r2SCAN+rVV10//rev-vdW-DF2 gives the reaction (CH3)3CNH2* → (CH3)3CNH* + H* on Mo(110) precovered with 10.7 CO per nm² (1.12 nm² cell) (remark: the same calculation in rev-vdW-DF2 missed its lab check on clean surfaces' barriers; it binds differently on the clean surface) a TS energy shift, covered minus clean surface, gas-referenced of 1.33 eV.